Calculated properties

According to HSE06, the (110) surface of stannite Cu2ZnSiTe4 [I-42m] (ending in Cu2Te2 over ZnSiTe2, from the bulk band edges) has an electron affinity χ of 4.60 eV.

According to r2SCAN+rVV10, C5H10CuO6 (10-1) [P21, #4] (terminated by H (out of H3O4), with H2O4 (out of H3O4) and H beneath) has a surface energy σ of 0.39 J/m².

According to r2SCAN, ordered Ti2In0.5Ga0.5N (0001) [P-6m2, #187] (terminated by a half layer of In, with Ti beneath) has a workfunction of 4.48 eV.

According to HSE06, Zn vacancy in ZnAlAsSe [R3m] (remark: further charges may be stable) has an E(−1/−2) - E_VBM of 1.12 eV and an E_CBM - E(−1/−2) of 1.30 eV.

At the r2SCAN level, the (101) surface of Fe3Co4Si [I4/mmm] (ending in half a plane of Si over Co) shows a displacement of surface silicon atoms away from the middle of the slab of -0.23 Å.

At the r2SCAN with HSE06 band edges level, a zirconium monovacancy in Zr2ON2 [P1, #1] (site at 0.79 0.32 0.04, multiplicity 1, Wyckoff letter a) (remark: further charges may be stable) shows a N_unpaired (q = +4) of 0.00, a N_unpaired (q = +3) of 1, a N_unpaired (q = +2) of 0.00 and a N_unpaired (q = -4) of 0.00.

At the r2SCAN with HSE06 band edges level, a substitutional magnesium impurity at the lithium site in Li4UO5 [I4/m, #87] shows a ZPL for capture of a valence-band hole (initial charge state 0) of 2.86 eV, a Franck–Condon relaxation energy on hole trapping by the 0 charge state of 0.45 eV, an average vibrational quantum for hole capture by a center of charge 0 of 88 meV, a lower-bound Huang-Rhys factor for capture of a hole by the defect with charge 0 of 5.1, a ΔEb (classical, nonradiative hole capture, q = 0) of 3.21 eV and a free-to-bound emission peak (radiative hole capture, initial q = 0) of 2.41 eV.

At the r2SCAN with HSE06 band edges level, an oxygen monovacancy in ordered Mg0.75Zn0.25O [Cm, #8] (site at 0.3 0 0.3, multiplicity 2, Wyckoff letter a) (remark: further charges may be stable) shows a N_unpaired (q = +2) of 0.00, a N_unpaired (q = +1) of 1 and a N_unpaired (q = 0) of 0.00.

At the r2SCAN+U level, GdTi2O5 (101) [Pbam, #55] (Ti-terminated, with GdO2, pattern: 1 of 2 that end so beneath) shows a calculated surface bandgap Eg of 0.81 eV.

According to HSE06, the tin–vacancy pair moving on the hafnium sublattice in HfO2 (hafnium dioxide) [P21/c, #14] (monoclinic, q = -4) has a migration energy (Em) parallel to [0 0 1] of 2.76 eV and a highest saddle-point energy for solute jumps of 2.76 eV.

According to r2SCAN+rVV10 with HSE06 band edges, N on Te's site in ZnTe [P63mc] (site 2b at 1/3 2/3 0.47, in the growth that favours it most) has an energy of formation for net charge 0 with the electron chemical potential at the VBM of 2.55 eV and an energy of formation for net charge -1 with the electron chemical potential at the VBM of 2.64 eV.

At the r2SCAN with HSE06 band edges level, a germanium monovacancy in Ag2BeGeSe4 [I-4, #82] (remark: further charges may be stable) shows an E(+2/+1) - E_VBM of 0.42 eV, an E_CBM - E(+2/+1) of 1.28 eV, an E(+1/0) - E_VBM of 0.54 eV, an E_CBM - E(+1/0) of 1.16 eV, an E(0/−1) - E_VBM of 1.19 eV and an E_CBM - E(0/−1) of 0.51 eV.